Calculated properties

- AlB3N4 (Imm2, No. 44): PBE+D3(BJ) (remark: doubtful) hole effective mass (harmonic mean over directions) 1.135 m0
- ordered AlSe0.5S0.5 (Pmn21, No. 31): DFT (PBE) hole effective mass (harmonic mean over directions) 0.997 m0, arithmetic mean of the Voigt and Reuss shear moduli 17.85 GPa, VRH-averaged elastic modulus E 45.57 GPa, Poisson's ratio from the Hill-averaged bulk and shear moduli 0.277, polycrystalline longitudinal elastic wave velocity vl 4.629 km/s
- zirconium(IV) silicate (ZrSiO4) (P-421m, No. 113), at 2.5 GPa: r2SCAN meta-GGA hole effective mass (harmonic mean over directions) 2.198 m0
- tritin tetranitride (Sn3N4) (P31c, No. 159): PBE+D3(BJ) (remark: doubtful) hole effective mass (harmonic mean over directions) 1.524 m0
- PbAl2HfO6 (R32, No. 155): DFT-LDA hole effective mass (harmonic mean over directions) 1.317 m0
- ordered Sn0.5Si0.5S2 (I-4, No. 82): GLLB-SC hole effective mass (harmonic mean over directions) 0.857 m0
- delafossite LuAgO2: DFT (PBEsol) (remark: doubtful) hole effective mass (harmonic mean over directions) 0.698 m0
- Sr2OBr2 (Cmmm, No. 65): DFT (PBE) (remark: doubtful) hole effective mass (harmonic mean over directions) 1.488 m0
- Sn2PtS5Se (P3m1, No. 156), +0.5% uniaxial strain along [0001]: DFT-LDA (remark: doubtful) hole effective mass (harmonic mean over directions) 1.178 m0
- ordered In0.5Sc0.5N (Cm, No. 8): DFT (PBEsol) (remark: doubtful) hole effective mass (harmonic mean over directions) 2.049 m0
- ordered Ba0.5Sr0.5TiO3 (I4mm, No. 107), +4.5% shear strain between [001] and [100]: mBJ (remark: doubtful) hole effective mass (harmonic mean over directions) 1.500 m0
- BiAlO3 (R3m, No. 160), +1.5% uniaxial strain along [11-20], other dimensions held: DFT (PBE) hole effective mass (harmonic mean over directions) 1.411 m0, total energy per atom referenced to zero strain 1.999 meV/atom, axial stress under uniaxial loading (tensile positive) 3.935 GPa
- moly disulfide (MoS2), atomically thin sheet: DFT (PBE) (remark: doubtful) hole effective mass (harmonic mean over directions) 3.084 m0
- ordered Mg0.5Hg0.5S0.75Se0.25 (R3m, No. 160), on the lattice of Cd2Hg2S3Se: DFT (PBE) hole effective mass (harmonic mean over directions) 0.234 m0
- ordered Ge0.25Si0.75O2 (Immm, No. 71), +3% biaxial strain in the (010) plane: r2SCAN meta-GGA hole effective mass (harmonic mean over directions) 1.301 m0, total energy per atom referenced to zero strain 33.83 meV/atom, mean in-plane stress σ∥ (positive = tensile) 20.82 GPa
- ordered LiCl0.8Br0.2 (I4/mmm, No. 139), at 16 GPa: LDA (VWN) hole effective mass (harmonic mean over directions) 0.707 m0
- GaAlO3 (Cm, No. 8), -3% biaxial strain in the (010) plane, other dimensions held: DFT (PBE) (remark: doubtful) hole effective mass (harmonic mean over directions) 3.528 m0
- CdScInO4 (R3m, No. 160), +3% uniaxial strain along [0001]: DFT (PBE) hole effective mass (harmonic mean over directions) 2.238 m0, total energy per atom referenced to zero strain 6.774 meV/atom, axial stress under uniaxial loading (tensile positive) 5.155 GPa
- ordered InGa0.5Al0.5O3 (R3, No. 146), at 2 GPa: RPBE hole effective mass (harmonic mean over directions) 1.985 m0
- ordered GaTe0.25Se0.75 (P3m1, No. 156), +2.4% uniaxial strain along [11-20]: vdW-DF-cx (remark: doubtful: the gap is so narrow that the bands may be inverted) hole effective mass (harmonic mean over directions) 0.112 m0
- indium(II) sulfide (InS), atomically thin sheet, +1.6% uniaxial strain in its plane, at right angles to a shortest lattice vector: DFT (PBE) (remark: doubtful) hole effective mass (harmonic mean over directions) 3.589 m0
- PbCd2Te3 (Imm2, No. 44): DFT (PBE) (remark: doubtful) hole effective mass (harmonic mean over directions) 0.797 m0
- Al4As3Sb (Cm), +3% biaxial strain in the (010) plane: DFT (PBEsol) hole effective mass (harmonic mean over directions) 0.190 m0, total energy per atom referenced to zero strain 17.98 meV/atom, mean in-plane stress σ∥ (positive = tensile) 3.859 GPa
- ZnSnO2 (P21/m, No. 11): rev-vdW-DF2 hole effective mass (harmonic mean over directions) 1.386 m0
- ordered SnS0.25Se0.25Te0.5 (Pm, No. 6): r2SCAN meta-GGA hole effective mass (harmonic mean over directions) 0.298 m0
- PbSi9 (I-4, No. 82), +1.8% shear strain between [110] and [001]: GFN1-xTB (tight binding) (remark: doubtful: the gap is so narrow that the bands may be inverted) hole effective mass (harmonic mean over directions) 0.297 m0
- In2GeSiO7 (Cm, No. 8), +2% biaxial strain in the (010) plane: r2SCAN meta-GGA (remark: doubtful) hole effective mass (harmonic mean over directions) 2.133 m0
- MgZn2O3 (Cmc21, No. 36): PBEsol+D3(BJ) (remark: doubtful) hole effective mass (harmonic mean over directions) 0.793 m0
- NiWO4 (P2/c), -3.6% uniaxial strain along [001]: r2SCAN meta-GGA (remark: doubtful) hole effective mass (harmonic mean over directions) 1.043 m0
- Pb2BiNbO6 (Pmm2, No. 25), at 4 GPa: rev-vdW-DF2 (remark: doubtful) hole effective mass (harmonic mean over directions) 1.431 m0
- Al5GaAs4Sb2 (P1, No. 1), +1% biaxial strain in the (100) plane: DFT (PBE) (remark: doubtful) hole effective mass (harmonic mean over directions) 0.161 m0
- Li2GeWO6 (P4/m, No. 83): PBE+U (remark: doubtful) hole effective mass (harmonic mean over directions) 1.961 m0